Formula, Case, Method, Remark, Result
gaseous WF5(NHMe), name: pentafluoro(methylamido)tungsten, ωB97M-V without VV10//ωB97X-D3(BJ), -, μ_tot 4.76 D
product complex for the gas-phase abstraction reaction TiCl₄ + SiH₃ → TiCl₃ + SiH₃Cl, S = 1/2, PBE0-D3(BJ)//ωB97X-D3(BJ), not checked against measurements, relative enthalpy at 298 K (vs. separated reactants) -122.8 kJ/mol
4H-silicon carbide, "substitutional B on the C site, 4H polytype, charge -1, on the C site with 4 Si at 1.89 Å, atom: C with 4 Si at 1.86 to 1.90 Å, 3.1 Å from the defect", PBEsol ΔSCF on r²SCAN geometries, such values missed their lab check, C 1s core-level shift relative to the same site in the perfect crystal -0.49 eV; C 1s BE shift referenced to the mean over C sites in the pristine host -0.47 eV
gaseous RhOI, name: iodooxorhodium, ωB97M-V//ωB97X-D3(BJ), spin-contaminated, I 5p contribution to the hole orbital after ionisation without geometry relaxation 86 %; Rh 4d contribution to the hole orbital after ionisation without geometry relaxation 12 %; root-mean-square orbital radius r_rms of the electron removed by vertical ionization 1.7 Å
clean Si(001)-2×1 with rebonded SB steps, "reaction GeH4(g) → GeH3* + H* (dissociative adsorption) at two neighbouring rebonded atoms at a step's foot (bare Si and bare Si), 4.73 nm² cell", RPBE//r²SCAN+rVV10, "r2SCAN+rVV10 missed its lab check on barriers; the steps were kept buckled, though a level form with spins is lower in some methods", E_TS relative to separated reactants 0.07 eV
a-SiO₂ with a surface OH coverage of 4.1 per nm², "reaction benzotriazole → C6H4N3* + H* (by N-H scission, opening one of the surface's Si-O bonds), A = 1.45 nm², P = 10 Pa", transition-state theory on rev-vdW-DF2//r²SCAN+rVV10, this method missed its lab check on sticking probabilities; one patch of a glass that a learned potential made; the slab has a lower form; with estimated vibrations, "log k (base 10, k in s⁻¹) for the surface reaction from the adsorbed state at 250 °C -4.0"
aqueous reaction H2O + [PH(O)2(OPH(O)2)]²⁻ → [PH(O)2(OH)]⁻ + [PH(O)2(OH)]⁻, "1 molar in pure water, molecules treated as undissociated, explicit solvent omitted", DLPNO-CCSD(T)/CBS//B3LYP-D4 plus ωB97M-V/SMD solvation, checked against only a few measurements; continuum solvation is poor at so high a charge, Δ_rG(25 °C) -11.7 kJ/mol
"initially bare Ni(111), after adsorbing 1.6 H per nm²", 0.62 nm² cell, r²SCAN+rVV10, this method missed its lab check on level shifts, WF 4.96 eV; ΔWF vs. unmodified surface 0.02 eV
reaction Co(acac)3(g) + 15/2 H2(g) → Co(s) + 6 CO(g) + 9 CH4(g), acac: acetylacetonate, ωB97M(2) with measured sublimation enthalpies, the same calculation in ωB97M-V missed its lab check, reaction enthalpy at 298 K -1.44 eV
atomic Ti adsorbed on N/Ti-terminated TiN(100), -, rev-vdW-DF2, -, "d(Ti_ads–N_surf), shortest 2.02 Å; shortest bond from adsorbate Ti to surface Ti 2.44 Å"
gas-phase ion-pair process e⁻ + SnF₂(OH) → SnF₂⁺ + OH⁻ + e⁻, -, B2GP-PLYP-D3(BJ)//ωB97X-D3(BJ), not checked against measurements, thermochemical threshold at 0 K 10.90 eV
the gas-phase reaction Pd(acac)2 + H2 → PdH(acac) + Hacac, acac: acetylacetonato, ωB97M-V//PBE0-D3(BJ), not checked against measurements, ΔH_rxn at 298 K 137.8 kJ/mol; ΔG_r at 298 K and 1 bar 108 kJ/mol; ΔG_r at 500 K and 1 bar 86 kJ/mol; ΔG_r at 700 K and 1 bar 66 kJ/mol